Calculated properties

r²SCAN+rVV10 predicts that a freestanding HfO2 membrane with (-111) faces and 6 cation layers, derived from the monoclinic P21/c polymorph (bare, doped with 1 Al for Hf and 1 interstitial H per 44 Å² cell, dopants in the outermost cation layer) (remark: not checked against measurements) has a solution energy (taking up corundum and H2O and giving off monoclinic HfO2) of -0.209 eV per Al and a change on doping in the vacuum-level step (face near the dopants minus far face) of -0.30 eV.